Simulation summary

r2SCAN meta-GGA gives monoclinic Cu6Ba2As3 [#12] a formation energy of -0.27 eV/atom.